r2SCAN+rVV10 with HSE06 band edges run on Cd2MgSe2S in Cmc21, V_S center, defect formation energy minimized over growth conditions (remark: further charges may be stable) finished: formation energy with Fermi level in mid gap = 1.53 eV
r2SCAN with HSE06 band edges run on enargite-type copper thiophosphate, vanadium incorporated on the Cu sublattice, lattice site 2a (0 0.15 0), growth environment most favourable for its incorporation finished: formation energy with Fermi level in mid gap = 2.49 eV
r²SCAN run on TiNb3S6 in P6322 finished: nearest neighbours (Nb–S) = 2.48 Å, nearest neighbours (Ti–S) = 2.48 Å
r²SCAN run on Ti3TaC4 (titanium tantalum carbide) in Cmmm, (0 1 0) facet, outermost layer Ti2C2, subsurface TiTaC2 finished: work function = 4.1 eV
HSE run on Na2Ni(SeO4)2·2H2O in P-1, (0 1 -2) facet, outermost layer H, subsurface H, 2 O and Na, from the bulk band edges finished: ionization energy = 8.0 eV
r2SCAN with HSE06 band edges run on chalcopyrite ZnGeP2 in I-42d, P on Ge's site finished: emission width at 300 K (hole capture at charge 0) = 0.32 eV
r²SCAN run on monoclinic BiBa2SbO6, (0 0 1) facet, outermost layer half a layer of Bi, subsurface O, from the bulk band edges finished: ionization energy = 3.5 eV
r2SCAN with HSE06 band edges run on wurtzite BP in P63mc, O on P's site finished: transition level above valence band (+1/0) = 0.02 eV, transition level below conduction band (+1/0) = 1.69 eV, transition level above valence band (0/-1) = 1.62 eV, transition level below conduction band (0/-1) = 0.09 eV